Simulation summary

Within r2SCAN meta-GGA, Mn2CrMo2O12(100) surface (Pbcn) (remark: may be polar) is found to have a γ_surf of 1.1 J m-2.

Hf3Ta2Si3B (P6_3/mcm) was studied in r2SCAN meta-GGA, where its magnetic moment per atom equals 0.0 μB/atom.

CuAsTe(201) surface (Pnma) was studied in r2SCAN meta-GGA, where its γ_surf equals 0.4 J m-2.

HfFe6Si6 (Immm) was studied in r2SCAN meta-GGA, where its shear modulus equals 113 GPa and its tensile modulus equals 275 GPa.

In experiments on TeO2 (P41212), the density is 5.9 g/cm³ and the cohesive energy is 3.57 eV per atom (heats of formation). Within r²SCAN+rVV10, TeO2 (P2_12_12_1) is found to have a theoretical density of 5.67 g/cc and an E_coh per atom of 3.79 eV per atom.

Cu4Zr3Te6 (C2/m) was studied in r²SCAN+rVV10, where its ΔE_f equals -0.5 eV per atom.

Within r2SCAN meta-GGA, a hydrogen interstitial in MgZn9In2Te12 (R3m) is found to have an effective volume of one added hydrogen atom of -25.6 Å^3 and a total magnetic moment of the cell with one extra H atom relative to the pristine cell of 0.00 Bohr magnetons.

Within r²SCAN+U, a neutral titanium-site vacancy in Sc3TiO6 (Ia-3) is found to have a change in total cell magnetization due to one vacancy of -4 Bohr magnetons.

NiGa16TiSn6O40(02-1) surface (P1) (spin-unpolarized) was studied in r2SCAN meta-GGA (remark: may be polar), where its γ_surf equals 1.1 J m-2.

RbMgSb (P4/nmm) (gap: HSE06, wavelength: 589, thickness: 500) was studied in r²SCAN with independent particles and HSE06's gap, where its polarization anisotropy of the absorption onset equals 0.44 eV, its absorption coefficient at 589 nm equals 1.85 per μm, its photovoltaic efficiency limit for an absorber thickness of 500 nm equals 18.7 % and its independent-particle electronic dielectric constant equals 7.10.

Within HSE06 hybrid DFT, CaMgB4C4 (P4/nbm) is found to have a calculated E_gap of 1.3 eV.

Within r²SCAN+rVV10, Tl4SeCl2(112) surface (I-42d) is found to have a γ_surf of 0.3 J m-2.

Al32AsP31 (Pm) was studied in r2SCAN meta-GGA, where its energy above the convex hull of competing phases equals 36 meV/atom.

EuTiW17S35 (P3m1) was studied in r²SCAN+rVV10, where its average volume per atom equals 18 Å³ per atom.

The (112) surface of RuOsP (Pnma) was studied in r2SCAN meta-GGA, where its WF equals 4.8 eV.

Within r²SCAN+rVV10, CdIn4As4Te (I-4) is found to have a calculated E_gap of 0.3 eV.

Sc2NiGa(211) surface (Fm-3m) was studied in r2SCAN meta-GGA, where its WF equals 3.4 eV.

Within r2SCAN meta-GGA, Ca2As2O7 (P-1) is found to have a theoretical density of 3.97 g/cc, an energy above the convex hull of competing phases of -11 meV/atom and an E_coh per atom of 4.99 eV per atom.

Ca2PbZrO6 (P2_1/c) was studied in r2SCAN meta-GGA, where its shear modulus equals 76 GPa and its tensile modulus equals 194 GPa.

CsMgWN3 (C2221) was studied in r2SCAN meta-GGA, where its magnetic moment per atom equals 0.0 μB/atom.

Within a learned potential, on slabs that it relaxed and DFT didn't, Ba3CrO5 (I4/mcm) (face: (0 0 1)) is found to have a Wulff-averaged surface energy from slabs optimized by a machine learning interatomic potential without DFT relaxation of 0.86 J m-2, a fractional contribution of the dominant facet family to the Wulff surface area, using MLFF-relaxed rather than DFT-relaxed slabs of 54 %, an equilibrium morphology flatness from MLFF-optimised slabs without DFT re-optimisation of 1, an equilibrium morphology elongation (slabs optimised with an ML potential, not with DFT) of 1.15, a Wulff particle sphericity Ψ (surface slabs relaxed by a machine-learning force field, not DFT) of 0.93 and an A({001})/A_total in the Wulff construction (slabs relaxed by MLIP only, not DFT) of 0.00 %.

ordered Mg0.5Cd0.5As2 (Pc) was studied in r2SCAN meta-GGA, where its magnetic moment per atom equals 0.0 μB/atom.

Ir2Ga2Ge (Pbcn) (no spin) was studied in r2SCAN meta-GGA, where its ΔE_f equals -0.4 eV per atom.

Within r²SCAN+U, pyrolusite (MnO2) is found to have a shear modulus of 118 GPa and a tensile modulus of 305 GPa.

Li2Sb(AsF6)F6 (R-3) was studied in r²SCAN+rVV10, where its incompressibility equals 28 GPa.

Within r2SCAN meta-GGA, the (310) surface of CoN (P42/mnm) is found to have a γ_surf of 1.4 J m-2.

Experimentally, FeGe2 (I4/mcm) has an ordered moment of 1 μB (for Fe, 4.2 K, approximate). CuAl2-type FeGe2 was studied in r2SCAN meta-GGA, where its highest magnetic moment on any atom equals 2.08 Bohr magnetons, its volume magnetization μ_0M equals 0.00 T, its modulus of the electron spin polarization P(E_F) equals 0.00 % and its ferromagnetic stabilization energy relative to the lowest competing magnetic order equals -68 meV per magnetic atom.

Sc2NbSi2 (P4/mbm) was studied in r2SCAN meta-GGA, where its ΔE_f equals -0.7 eV per atom.

Cs2Mo6Se3S3 (P-6) was studied in r²SCAN+rVV10, where its theoretical density equals 5.70 g/cc, its E_coh per atom equals 4.83 eV per atom and its DOS at the Fermi level equals 0.008 per eV per atom.

La2CuCoO6 (P2_1/c) was studied in r2SCAN meta-GGA, where its shear modulus equals 56 GPa and its tensile modulus equals 152 GPa.

Within r2SCAN meta-GGA, Na3SrNb4O12 (Im-3) is found to have an incompressibility of 145 GPa.

Within r²SCAN+rVV10, V2W8Mo2O35 (P-1) is found to have a shear modulus of 60 GPa and a tensile modulus of 153 GPa.